MgO [Fm-3m], C on O's site, charge +3, spin 1/2, about Cs symmetry, nucleus: Mg with 5 O at 1.96 to 2.15 Å and 1 C at 2.19 Å, 2.19 Å from the atom with the most spin, mean of 2 alike by HSE (remark: this charge is never the stable one; the isotropic part lacks core polarization) => isotropic part of the ²⁵Mg hyperfine tensor 0.12 MHz, magnesium-25 anisotropic HFCC b defined by A∥ = a_iso + 2b -0.62 MHz